DFT results

4H-silicon carbide, P_{Si}-Cl_{C} associate, in its lowest form at each charge by r2SCAN (remark: not checked against measurements) → lowest principal value of the defect elastic dipole, q = +1, Fermi energy at the valence-band maximum (expansion positive) 13.7 eV, middle eigenvalue of the elastic dipole tensor, charge state +1, E_F at the valence band maximum (positive for lattice expansion) 16.3 eV, maximum principal elastic dipole, charge +1, E_F − E_VBM = 0 (positive for expansion) 19.3 eV
alpha-alumina (R-3c, no. 167), Zn_{Al}-Cl_{O} associate, in its lowest form at each charge by r2SCAN (remark: the supercell may bias an open shell's anisotropy; not checked against measurements) → lowest principal value of the defect elastic dipole, q = +1, Fermi energy at the valence-band maximum (expansion positive) 21.7 eV, middle eigenvalue of the elastic dipole tensor, charge state +1, E_F at the valence band maximum (positive for lattice expansion) 24.6 eV, maximum principal elastic dipole, charge +1, E_F − E_VBM = 0 (positive for expansion) 34.6 eV
m-zirconia, La_{Zr}-Ge_{Zr} associate, in its lowest form at each charge by DD-r²SCAN (remark: not checked against measurements) → lowest principal value of the defect elastic dipole, q = -1, Fermi energy at the valence-band maximum (expansion positive) -0.4 eV, middle eigenvalue of the elastic dipole tensor, charge state -1, E_F at the valence band maximum (positive for lattice expansion) 10.1 eV, maximum principal elastic dipole, charge -1, E_F − E_VBM = 0 (positive for expansion) 22.5 eV
o-hafnium oxide (Pca2₁, no. 29), La_{Hf}-Al_{Hf} associate, in its lowest form at each charge by DD-r²SCAN (remark: not checked against measurements) → lowest principal value of the defect elastic dipole, q = -2, Fermi energy at the valence-band maximum (expansion positive) 4.4 eV, middle eigenvalue of the elastic dipole tensor, charge state -2, E_F at the valence band maximum (positive for lattice expansion) 15.6 eV, maximum principal elastic dipole, charge -2, E_F − E_VBM = 0 (positive for expansion) 24.8 eV
wurtzite GaN (P63mc), Li on Ga's site next to Sn on Ga's site, in its lowest form at each charge by HSE06 (remark: not checked against measurements) → lowest principal value of the defect elastic dipole, q = -1, Fermi energy at the valence-band maximum (expansion positive) 7.5 eV, middle eigenvalue of the elastic dipole tensor, charge state -1, E_F at the valence band maximum (positive for lattice expansion) 8.6 eV, maximum principal elastic dipole, charge -1, E_F − E_VBM = 0 (positive for expansion) 9.1 eV
α-quartz silica, Fᵢ-Mg_{Si} associate, in its lowest form at each charge by r2SCAN (remark: the supercell may bias an open shell's anisotropy; not checked against measurements) → lowest principal value of the defect elastic dipole, q = -2, Fermi energy at the valence-band maximum (expansion positive) 1.5 eV, middle eigenvalue of the elastic dipole tensor, charge state -2, E_F at the valence band maximum (positive for lattice expansion) 5.6 eV, maximum principal elastic dipole, charge -2, E_F − E_VBM = 0 (positive for expansion) 8.8 eV
HfZrO4 (Pc), Sc on Hf's site next to Sc on Hf's site, an ordered alloy, in its lowest form at each charge by r2SCAN (remark: not checked against measurements) → lowest principal value of the force dipole tensor at defect charge q = 0 (positive when it dilates the crystal) -1.8 eV, second-largest principal component of the elastic dipole tensor for charge state 0 (positive if the defect expands the lattice) 7.1 eV, elastic dipole tensor, max. principal value (q = 0, > 0 for expansion) 10.5 eV